Simulation summary

r2SCAN meta-GGA run on NbVC (space group C2/m) finished: density of states within about 0.2 eV of the Fermi level = 0.464 states/eV per atom
HSE06 hybrid DFT run on AuPd2InSn2, (10-10) film, ~12 Å thick, indexed on the ordered crystal's axes finished: density of states within about 0.2 eV of the Fermi level = 0.314 states/eV per atom